* rhombohedral SnInAg2Sb2 (R3m, No. 160), -0.75% uniaxial strain parallel to [0001]: AM05 density of states within about 0.2 eV of the Fermi level 0.402 states/eV per atom
* La2PtGe3 (Imm2): LDA density of states within about 0.2 eV of the Fermi level 0.489 states/eV per atom
* tetragonal NiBaPF (P4/nmm, No. 129), +0.8% equibiaxial strain in (001): LDA density of states within about 0.2 eV of the Fermi level 0.414 states/eV per atom
* orthorhombic SiS (Cmc21, No. 36), +3% equibiaxial strain in (010): LDA density of states within about 0.2 eV of the Fermi level 0.055 states/eV per atom
* La3Bi2Se (Immm), on the lattice of La3Bi2Te: r²SCAN density of states within about 0.2 eV of the Fermi level 0.396 states/eV per atom
* wurtzite MnO (P63mc): r²SCAN (remark: not the ground state) density of states within about 0.2 eV of the Fermi level 0.045 states/eV per atom, spin polarisation near the Fermi level 100 %, largest spin moment on one atom 4.252 μB [observed: MnO (Fm-3m): ordered moment = 4.79 μB (for Mn)]
* B19 VPt (Pmma), +1.6% uniaxial strain along [010]: MGGAC density of states within about 0.2 eV of the Fermi level 1.034 states/eV per atom, mean Fermi velocity 3.159 10⁵ m/s
* orthorhombic Cu2GeSe3 (Imm2), +1% biaxial strain in the (010) plane, other dimensions held: r2SCAN+SOC density of states within about 0.2 eV of the Fermi level 0.141 states/eV per atom
* orthorhombic Mo2Ta (Cmmm, No. 65): HISS density of states within about 0.2 eV of the Fermi level 0.397 states/eV per atom
* cubic Zn4Te3O (P-43m, No. 215): r²SCAN (remark: doubtful) density of states within about 0.2 eV of the Fermi level 0.189 states/eV per atom
* tetragonal BaLiN (P42/mmc, No. 131): r²SCAN density of states within about 0.2 eV of the Fermi level 0.050 states/eV per atom
* cubic Y3MgC (Pm-3m, No. 221): r²SCAN (remark: doubtful: the average over energy may be far from the value at the Fermi level itself, and can even change the other way) density of states within about 0.2 eV of the Fermi level 1.234 states/eV per atom
* tetragonal RuMoSi (I4mm, No. 107): HISS density of states within about 0.2 eV of the Fermi level 0.370 states/eV per atom, mean Fermi velocity 4.898 10⁵ m/s
* TiPt2Ge3 (Pm), on the lattice of HfPt2Ge3: GGA-PBEsol (remark: doubtful: it relaxed to a cell whose proportions differ from the given one's by over 8%) density of states within about 0.2 eV of the Fermi level 0.643 states/eV per atom, Drude plasma energy (mean over directions) 3.159 eV, resistivity times mean free path, ρλ (mean over directions) 18.06 10⁻¹⁶ Ω m²
* tetragonal Ga3Au4 (I4/mmm, No. 139): GGA-PBEsol density of states within about 0.2 eV of the Fermi level 0.225 states/eV per atom
* orthorhombic ZnTi2Ge3 (Amm2, No. 38): LDA density of states within about 0.2 eV of the Fermi level 0.519 states/eV per atom
* rhombohedral NiCo3GeSi3 (R3, No. 146): r²SCAN density of states within about 0.2 eV of the Fermi level 0.383 states/eV per atom
* rhombohedral NiLaO3 (R-3c, No. 167): MS1 density of states within about 0.2 eV of the Fermi level 0.292 states/eV per atom
* Mn6InGaC2 (Fm-3m), -2% uniaxial strain along [001]: r²SCAN density of states within about 0.2 eV of the Fermi level 0.442 states/eV per atom, spin polarisation near the Fermi level -44.16 %, largest spin moment on one atom 3.206 μB, energy relative to the unstrained cell 4.069 meV/atom, uniaxial stress, positive in tension -5.049 GPa
* hexagonal NbTa3N4 (P-6m2, No. 187): LDA (VWN) density of states within about 0.2 eV of the Fermi level 0.065 states/eV per atom
* monoclinic BiAl2SbTe4 (P2/m, No. 10), lattice fixed to that of Al2BiAsTe4: BEEF-vdW density of states within about 0.2 eV of the Fermi level 0.408 states/eV per atom
* hexagonal V2NSb (P63/mmc, No. 194), lattice fixed to that of V2NAs: HSE density of states within about 0.2 eV of the Fermi level 0.783 states/eV per atom
* tetragonal CdY2Mg (P4mm, No. 99): LDA+SOC density of states within about 0.2 eV of the Fermi level 1.153 states/eV per atom
* cubic CuRhYMg (F-43m, No. 216): LDA density of states within about 0.2 eV of the Fermi level 0.590 states/eV per atom, mean Fermi velocity 5.596 10⁵ m/s